{"formula": "alpha-Al2O3", "sg": "R-3c", "case": "Se on O's site, net spin 0 μB at charge +6 and 1 μB at charge +5", "xc": "DD-r2SCAN", "remark": "it has rearranged away from the named sites; an unsure charge correction; such values missed their lab check", "E(q = +6, Req of q = +5) − E(q = +6, Req of q = +6) [eV]": 1.52, "E(q = +5, Req of q = +6) − E(q = +5, Req of q = +5) [eV]": 3.09}
{"formula": "beta-silicon nitride", "case": "N-site Ge, on the N site with 3 Si neighbours at a mean 1.74 Å, net spin 0 μB at charge +3 and 1 μB at charge +2, in a metastable form at charge +2", "xc": "DD-r2SCAN", "remark": "it has rearranged away from the named sites; one charge is never the lowest (negative U); such values missed their lab check", "E(q = +3, Req of q = +2) − E(q = +3, Req of q = +3) [eV]": 1.11, "Huang-Rhys parameter for charge state +3, from the relaxed geometry of charge state +2": 50, "ħω_eff, charge state q = +3, along the +3/+2 configuration coordinate [meV]": 19, "E(q = +2, Req of q = +3) − E(q = +2, Req of q = +2) [eV]": 1.42, "Huang-Rhys parameter for charge state +2, from the relaxed geometry of charge state +3": 48, "ħω_eff, charge state q = +2, along the +3/+2 configuration coordinate [meV]": 26}